r2SCAN+rVV10 gives the reaction [CH3O3S]* + Ru(EtCp)2 → EtCp* + [CH3O3S]Ru(EtCp) (Ru(EtCp)2 = bis(ethylcyclopentadienyl)ruthenium) at a full inhibitor layer of methanesulfonic acid (bound by MeSO3H + OH* → CH3SO3* + H2O; 0.7 per nm²) on SiOCH, modeled as methylated amorphous SiO₂ with 2.8 Si-CH₃ and 1.4 OH per nm² (A = 1.45 nm² per cell) (remark: not checked against measurements; a higher saddle may lie on the way; from a constrained structure, not a true saddle; one patch of a glass that a learned potential made; the slab may have a lower form) a transition-state energy relative to the separated reactants of 3.36 eV and an Ea from the adsorbed state of 4.02 eV.